Computed values

Compound & Symmetry & Method & Result \\
\hline
vanadium(III) oxyfluoride & P21, no. 4 & r2SCAN+U & net magnetization 0.71 T \\
TaReSi & Ima2 & r2SCAN & average Bader volume of Ta 13.2 Å^3; average Bader volume of Re 17.9 Å^3; average Bader volume of Si 13.5 Å^3 \\
La6Ir2Se3S & C2/m & HSE06 & calculated bandgap 0.00 eV \\
YCuGa & P63/mmc & r2SCAN & bulk resistivity times mean free path along the axis where the product is largest 17.6 ×10⁻¹⁶ Ω m² \\
Cl6RbTc & R-3m, no. 166 & r2SCAN+rVV10 & imaginary part of the interband dielectric function at 0.5 eV 3.2; imaginary part of the interband dielectric function at 0.75 eV 1.7; imaginary part of the interband dielectric function at 1 eV 1.9; imaginary part of the interband dielectric function at 1.25 eV 0.97; imaginary part of the interband dielectric function at 1.5 eV 0.97; imaginary part of the interband dielectric function at 2 eV 2.2 \\
GdMg & P4/mmm & r2SCAN & bulk resistivity times mean free path along the axis where the product is largest 28.1 ×10⁻¹⁶ Ω m² \\
MoNbO6Sn & P42nm, no. 102 & r2SCAN+U & atomic volume 12.1 Å^3/atom \\
ScHf2Sn & Cmcm & r2SCAN & reflectance at 450 nm 47 %; reflectance at 550 nm 54 %; reflectance at 633 nm 54 %; reflectance at 650 nm 54 % \\